Computed values

At the HSE06 level, mercury magnesium sulfide (Hg₂Mg₅S₇) (I4̄m2) shows a bulk modulus of 59 GPa.
According to AM05, calcium zinc oxide (CaZn₂O₃) (I4̄m2) (remark: doubtful) has a hole mass (harmonic mean over directions) of 2.045 m_e.